We ran r2SCAN0 on Cd3PbSeTe3 (space group P3m1) and found that its calculated min. direct gap is 2.106 eV.

When Ta2Co6B (space group #225) (moments aligned ferromagnetically) is calculated with WC, the near-Fermi-level density of states (DOS, window half-width ≈ 0.2 eV) is 0.745 states/eV per atom.

We ran evGW@r2SCAN on WCl6 (space group #162) and found that its calculated min. direct gap is 4.006 eV.

When A7 P (space group R-3m) (+0.5% uniaxial strain along [1-100]) is calculated with rev-vdW-DF2, the near-Fermi-level density of states (DOS, window half-width ≈ 0.2 eV) is 0.141 states/eV per atom, the strain energy per atom is 0.138 meV atom⁻¹ and the stress along the uniaxial loading direction (positive for tension) is 0.566 GPa.